formula, case, method, remark, number of free carriers per dopant in the host's bands
3C-SiC crystal (F-43m) with 1.5×10²¹ nitrogen atoms per cubic centimeter incorporated on 3.12% of its silicon sites, "neutral dopant in a 3m configuration, repeated periodically, cell clamped at the dopant-free r2SCAN lattice, SO coupling ignored", HSE06 on r²SCAN geometries, not checked against measurements; one dopant per cell can't show mixed charge states, 0.00